Calculated properties

r2SCAN+rVV10 predicts that P42/nmc tetragonal Hf0.5Zr0.5O2:(La,Cl), La on 6.25% of cation sites, Cl on 3.12% of anion sites (stress-free, one quasi-random Hf15Zr15La2O62Cl2 cell) (remark: the tetragonal cell is distorted, and is tetragonal only on average) has an ECN(La) of 7.3, an average first-shell bond length of La of 2.429 Å, an ECN(Hf) of 6.6, an average first-shell bond length of Hf of 2.140 Å, an ECN(Zr) of 6.4 and an average first-shell bond length of Zr of 2.144 Å.